When the gas-phase dissociation GaMe(O2CH) → Ga(O2CH) + CH3 is calculated with B2GP-PLYP-D3(BJ)//ωB97X-D3(BJ) (remark: not checked against measurements), the bond dissociation energy at 0 K is 1.02 eV. When the surface reaction CF₂C(O)CCO_ads → CFC(O)CCO_ads + F_ads on single-crystal Cu(111) is calculated with harmonic transition-state theory on rev-vdW-DF2 (remark: this method missed its lab check on barriers), the log10 of the forward rate constant in s⁻¹ (200 °C) is 7.0, the log10 of the forward rate constant in s⁻¹ (300 °C) is 8.1, the log10 of the forward rate constant in s⁻¹ (400 °C) is 8.8 and the log10 of the backward rate constant in s⁻¹ (300 °C, per site at unit coverages) is 6.2. We ran HSE06 on the C_Si–C_O center in quartz (SiO₂) [P3₂21] (charge -1, spin 1/2, about C1 symmetry, nucleus: C with 1 C at 1.50 Å and 2 Si at 1.85 to 2.08 Å, part of the defect and with the most spin) (remark: this charge is never the stable one) and found that its isotropic ¹³C hyperfine coupling a is 99.8 MHz, its axial ¹³C hyperfine coupling b (A∥ = a + 2b) is 71.8 MHz, its net spin on the atom (in its Voronoi cell) is 0.822 electrons, its net s spin on the atom (in its PAW sphere) is 0.028 electrons and its net p spin on the atom (in its PAW sphere) is 0.403 electrons. When the reactant complex of the gas-phase reaction MoH2Cp2 + Si(OSiH3)3 → MoHCp2 + SiH(OSiH3)3 (doublet; second reactant: a molecular model of an E′ centre, which is a threefold Si with an unpaired electron; surface modeled: silica) is calculated with PBE0-D3(BJ)//ωB97X-D3(BJ) (remark: not checked against measurements), the enthalpy at 298 K relative to the separated reactants is -156.1 kJ/mol.